Ag2F8Mg (No. 14), anion: F; r2SCAN; energy of hydrolysis to HF: -2.75 eV per H₂O